Sc₃IrZn₂ [I4/mmm, No. 139], +1% biaxial strain in the (001) plane by r2SCAN → cell volume per atom 18 A^3/atom